* H3O⁺-mediated Y–O bond hydrolysis in YCl2(H2O)–OY(OH)2(H2O) (Y2O3 cluster model) in aqueous solution, hydrolytic pathway, 1 M etchant, 3 added explicit waters: ωB97M-V/C-PCM//B3LYP-D4 (remark: this method missed its lab check; the metal has fewer neighbors than in many solids, so may react far more easily than its film; the metal may hold too few waters; ωB97M-V's barriers on metals are below measured ones; forms with a further bridge, which can be much lower, were left out) Gibbs energy barrier at 25 °C (largest rise from the reactants or any minimum reached first) 81.5 kJ/mol, log10 of the Eyring rate per bond in s⁻¹ (25 °C, 1 mol/L of etchant) -1.5
* aqueous cleavage of the Si-O bond of Si(OH)2-O in the ring Si(OH)2O(Si(OH)2O)2 (a cluster model of strained SiO2) by HF2⁻, microsolvated by 3 extra waters, 1 mol/L etchant, associative route, not the most favorable path found: ωB97M-V/C-PCM//B3LYP-D4 (remark: this method missed its lab check; a structure keeps a stray imaginary mode) Gibbs energy barrier at 25 °C (largest rise from the reactants or any minimum reached first) 49.9 kJ/mol